Calculated properties

crystal  space group  system  theory  volume per atom [Å³/atom]
MgHg2Te3  P-3m1  -  PET-OMat-S (machine-learned potential)  28.6
SnAuYS3  Cmcm  -0.75% equibiaxial strain in (001)  PET-MAD-S 1.6+D3(BJ) (machine-learned potential)  23.5
CrCo2Ge  Fm-3m  -1.5% biaxial strain in the (110) plane  MS2  11.3
Al4NP2Sb  Pmm2  -  PET-MAD-S 1.6 (machine-learned potential)  19.2